Simulation summary

Calculations on an O atom (neighbours In at 2.10 Å (which has 4 O), In at 2.15 Å (5 O), In at 2.18 Å (5 O), Zn at 2.38 Å (5 O); 2.52 Å from the defect) at interstitial H (charge 0; as H on metal; nearest metals Zn at 1.8 Å, In at 2.1 Å, In at 2.7 Å, Ga at 3.2 Å and In at 3.5 Å) in a-InGaZnO4 model prepared by cooling at 270 K/ps with HSE06 on r2SCAN geometries (remark: a learned potential made the glass; the structure isn't a minimum in HSE06; this form is never the stable one in HSE06) yield an isotropic ¹⁷O hyperfine constant a_iso of -17.3 MHz, a principal ¹⁷O HFCC (smallest in magnitude) of 6.3 MHz, an intermediate-magnitude principal value of the ¹⁷O hyperfine tensor of 6.7 MHz and a largest-magnitude principal component of the oxygen-17 hyperfine interaction of -64.8 MHz.